Computed values

the gas-phase ion-pair formation e⁻ + AsCl2(OtBu) → AsCl(OtBu)⁺ + Cl⁻ + e⁻ was studied in CCSD(T)//ωB97X-D3(BJ) (remark: not checked against measurements), where its thermodynamic energy threshold E_thr at 0 K equals 7.17 eV.

Within r2SCAN-D4//ωB97X-D3(BJ), the gas-phase dissociative electron attachment e⁻ + S(OEt)2 → S(OEt) + OEt⁻ (remark: not checked against measurements) is found to have a thermodynamic energy threshold E_thr at 0 K of 0.98 eV.

Within PBE0-D3(BJ)//ωB97X-D3(BJ), the gas-phase dissociative ionization e⁻ + W(CO)4(thf) → W(CO)3(thf)⁺ + CO + 2 e⁻ (thf: tetrahydrofuran) (remark: not checked against measurements) is found to have a thermodynamic energy threshold E_thr at 0 K of 8.87 eV.

Within r2SCAN-D4//ωB97X-D3(BJ), the gas-phase dissociative ionization e⁻ + ScCl2(OtBu) → ScCl2 + OtBu⁺ (rearranged) + 2 e⁻ (remark: not checked against measurements) is found to have a thermodynamic energy threshold E_thr at 0 K of 11.05 eV.

the gas-phase dissociative electron attachment e⁻ + V(NtBu)Cl3 → VCl3 + NtBu⁻ was studied in B2GP-PLYP-D3(BJ)//ωB97X-D3(BJ) (remark: not checked against measurements; the double hybrid and the other functionals disagree), where its thermodynamic energy threshold E_thr at 0 K equals 4.99 eV.

the gas-phase ion-pair formation e⁻ + GeCl3(hfac) → GeCl3⁺ + hfac⁻ + e⁻ (hfac: hexafluoroacetylacetonato) was studied in ωB97M-V//ωB97X-D3(BJ) (remark: not checked against measurements), where its thermodynamic energy threshold E_thr at 0 K equals 7.45 eV.

the gas-phase dissociative ionization e⁻ + SbMe2(OiPr) → SbMe2⁺ + OiPr + 2 e⁻ was studied in CCSD(T)//ωB97X-D3(BJ) (remark: not checked against measurements), where its thermodynamic energy threshold E_thr at 0 K equals 10.64 eV.

Within PBE0-D3(BJ)//ωB97X-D3(BJ), the gas-phase ion-pair formation e⁻ + ScCl2(NiPr2) → ScCl2⁻ + NiPr2⁺ (rearranged) + e⁻ (remark: not checked against measurements) is found to have a thermodynamic energy threshold E_thr at 0 K of 7.15 eV.

the gas-phase dissociative electron attachment e⁻ + AlCl2(hmds) → AlCl2 + hmds⁻ (hmds: bis(trimethylsilyl)amido) was studied in B2GP-PLYP-D3(BJ)//ωB97X-D3(BJ) (remark: not checked against measurements), where its thermodynamic energy threshold E_thr at 0 K equals 2.32 eV.

the gas-phase dissociative electron attachment e⁻ + LaH(OiPr)2 → La(OiPr)2⁻ + H was studied in ωB97M-V//ωB97X-D3(BJ) (remark: not checked against measurements), where its thermodynamic energy threshold E_thr at 0 K equals 2.21 eV.

the gas-phase dissociative ionization e⁻ + Zr(OMe)3(OSiMe3) → Zr(OMe)3 + OSiMe3⁺ (rearranged) + 2 e⁻ was studied in r2SCAN-D4//ωB97X-D3(BJ) (remark: not checked against measurements), where its thermodynamic energy threshold E_thr at 0 K equals 11.60 eV.

the gas-phase dissociative electron attachment e⁻ + Te(tBu)Cl → Te(tBu) + Cl⁻ was studied in B2GP-PLYP-D3(BJ)//ωB97X-D3(BJ) (remark: not checked against measurements), where its thermodynamic energy threshold E_thr at 0 K equals -0.83 eV.

Within B2GP-PLYP-D3(BJ)//ωB97X-D3(BJ), the gas-phase dissociative ionization e⁻ + NiMe2(tmeda) → NiMe2 + tmeda⁺ + 2 e⁻ (tmeda: tetramethylethylenediamine) (remark: not checked against measurements; a ground state's spin is unsure) is found to have a thermodynamic energy threshold E_thr at 0 K of 9.29 eV.

the process e⁻ + In(SiCl3)Cl2 → InCl2⁻ + SiCl3 (DEA, gas phase) was studied in CCSD(T)//ωB97X-D3(BJ) (remark: not checked against measurements), where its thermodynamic energy threshold E_thr at 0 K equals -0.80 eV.

Within CCSD(T)//ωB97X-D3(BJ), the gas-phase dissociative electron attachment e⁻ + SbCl2(OiPr) → SbCl(OiPr) + Cl⁻ (remark: not checked against measurements) is found to have a thermodynamic energy threshold E_thr at 0 K of 0.05 eV.

Within ωB97M-V//ωB97X-D3(BJ), the gas-phase reaction e + Cr(CO)4(NH3) → NH3⁺ + Cr(CO)4 + 2e (remark: not checked against measurements) is found to have a thermodynamic energy threshold E_thr at 0 K of 11.39 eV.

the gas-phase dissociative ionization e⁻ + Ni(OH)(dmap) → Ni(dmap) + OH⁺ + 2 e⁻ (dmap: 1-dimethylamino-2-propoxo) was studied in ωB97M-V//ωB97X-D3(BJ) (remark: not checked against measurements), where its thermodynamic energy threshold E_thr at 0 K equals 17.11 eV.

the gas-phase ion-pair formation e⁻ + AsCl2(NEt2) → AsCl(NEt2)⁺ + Cl⁻ + e⁻ was studied in CCSD(T)//ωB97X-D3(BJ) (remark: not checked against measurements), where its thermodynamic energy threshold E_thr at 0 K equals 6.34 eV.

Within PBE0-D3(BJ)//ωB97X-D3(BJ), the gas-phase dissociative electron attachment e⁻ + Nb(O)HEt2 → NbHEt2⁻ (rearranged) + O (remark: not checked against measurements) is found to have a thermodynamic energy threshold E_thr at 0 K of 7.04 eV.

the gas-phase dissociative electron attachment e⁻ + Ti(MeCp)H3 → Ti(MeCp)H2⁻ + H was studied in CCSD(T)//ωB97X-D3(BJ) (remark: not checked against measurements; some of this molecule's thresholds have a large triples correction), where its thermodynamic energy threshold E_thr at 0 K equals 1.71 eV.

Within PBE0-D3(BJ)//ωB97X-D3(BJ), the gas-phase ion-pair formation e⁻ + SbCl2(OSiMe3) → SbCl(OSiMe3)⁺ + Cl⁻ + e⁻ (remark: not checked against measurements) is found to have a thermodynamic energy threshold E_thr at 0 K of 7.42 eV.

Within PBE0-D3(BJ)//ωB97X-D3(BJ), the gas-phase ion-pair formation e⁻ + RhCp(vtms)(CO) → RhCp(CO)⁻ + SiMe3(vinyl)⁺ + e⁻ (vtms: vinyltrimethylsilane) (remark: not checked against measurements) is found to have a thermodynamic energy threshold E_thr at 0 K of 9.52 eV.